Computed values

When Mo2SbS2 (P21/m) is calculated with a learned potential, Reuss's bound at 300 K, on a structure that the potential relaxed and DFT didn't, the Reuss bulk modulus at 300 K by a learned potential is 92.5 GPa.
When tetragonal Pt2Si (diplatinum silicide) (I4/mmm, #139) is calculated with a learned potential, Reuss's bound at 300 K, on a structure that the potential relaxed and DFT didn't, the Reuss bulk modulus at 300 K by a learned potential is 222.3 GPa.
We ran a learned potential, Reuss's bound at 300 K, on a structure that the potential relaxed and DFT didn't on monoclinic CuAlTeS (Cc, #9) and found that its Reuss bulk modulus at 300 K by a learned potential is 67.3 GPa.
We ran a learned potential, Reuss's bound at 300 K, on a structure that the potential relaxed and DFT didn't on hexagonal V4GaSnC2 (P-6m2, #187) and found that its Reuss bulk modulus at 300 K by a learned potential is 165.6 GPa.